DFT results

compound & symmetry & case & functional & remark & result & expt. \\
\hline
orthorhombic SnSiO₄ & #65 & at 6 GPa & PBE & - & hole conductivity effective mass (directional harmonic mean) 1.372 m₀ & - \\
rock-salt CaS & Fm-3m & +0.75% biaxial strain in the (001) plane & PBE+D3 & - & hole conductivity effective mass (directional harmonic mean) 0.499 m₀; E_strain 1.135 meV/atom; mean in-plane stress (negative in compression) 1.036 GPa & - \\
wurtzite GaP & P63mc & -1.5% biaxial strain in the (0001) plane, other dimensions held & TASK & - & hole conductivity effective mass (directional harmonic mean) 0.306 m₀ & unstrained GaP (F-43m): hole mass 0.5 m_e (298 K) \\
tetragonal Al₅P₃As₂ & #119 & - & PBE & - & hole conductivity effective mass (directional harmonic mean) 0.298 m₀; shear modulus (VRH average) 44.11 GPa; Young's modulus (Voigt–Reuss–Hill average) 111.0 GPa; C11 144.0 GPa; C12 29.56 GPa & - \\
trigonal Al₃Ga₅Se₈ & #156 & -2% biaxial strain in the (0001) plane & r2SCAN+rVV10 & - & hole conductivity effective mass (directional harmonic mean) 0.449 m₀ & - \\
orthorhombic AlBN₂ & #25 & at 3 GPa & rVV10 & - & hole conductivity effective mass (directional harmonic mean) 1.437 m₀ & - \\
TlGeI3 & R3m & +1.6% uniaxial strain along [0001], other dimensions held & PBEsol & - & hole conductivity effective mass (directional harmonic mean) 0.096 m₀; E_strain 0.397 meV/atom; uniaxial stress (+ tensile, − compressive) 0.236 GPa & - \\
InGa4ScN6 & Cm & on the lattice of InGa4AlN6 & revPBE & - & hole conductivity effective mass (directional harmonic mean) 0.561 m₀ & - \\
trigonal Zn₆Cd₂S₅Se₃ & #156 & +1.5% biaxial strain in the (11-20) plane & PBEsol & - & hole conductivity effective mass (directional harmonic mean) 0.345 m₀; E_strain 3.305 meV/atom; mean in-plane stress (negative in compression) 1.747 GPa & - \\
tetragonal AlCuGeSe₄ & #82 & - & vdW-DF-C09 & - & hole conductivity effective mass (directional harmonic mean) 0.290 m₀ & - \\
tetragonal HfO₂ & - & -0.5% biaxial strain in the (001) plane & PBE & doubtful & hole conductivity effective mass (directional harmonic mean) 1.221 m₀ & - \\
monoclinic AlGa₂SbAs₂ & #8 & - & MS2 & - & hole conductivity effective mass (directional harmonic mean) 0.151 m₀ & - \\